compound  symmetry  case  functional  remark  lowest principal value of the elastic dipole tensor for q = +2, EF = E_VBM (positive = expansive) [eV]  elastic dipole P_mid (intermediate eigenvalue, positive for outward expansion of the crystal), charge +2, EF = VBM [eV]  maximum principal elastic dipole, charge +2, EF − E_VBM = 0 (positive for expansion) [eV]
4H-carborundum  P6₃mc, #186  chlorine atom occupying a carbon lattice site next to a titanium atom occupying a silicon lattice site, global-minimum configuration found for each charge state  DFT-HSE06  not checked against measurements  5.3  29.5  31.4